## ordered Hf0.5Zr0.5N in P-6m2, -3% uniaxial deformation along [0001]
PBEsol results
DOS near EF (about ±0.4 eV): 0.224 states/eV per atom
ΔE vs. the undeformed cell: 17.50 meV atom⁻¹
longitudinal stress in uniaxial tension (+) or compression (−): -16.37 GPa

## ordered Ba0.5Ca0.5MgZn in Amm2, under biaxial strain of +2% in the (100) plane
PBE results
DOS near EF (about ±0.4 eV): 0.661 states/eV per atom
avg. in-plane stress (+ = tension): 0.867 GPa

## Si2CGe in Cm, +1.2% uniaxial deformation along [100]
LDA results
DOS near EF (about ±0.4 eV): 0.145 states/eV per atom
ΔE vs. the undeformed cell: 1.491 meV atom⁻¹
longitudinal stress in uniaxial tension (+) or compression (−): 2.602 GPa

## Ga3SbB2N6 in P3m1
rev-vdW-DF2 results
DOS near EF (about ±0.4 eV): 0.214 states/eV per atom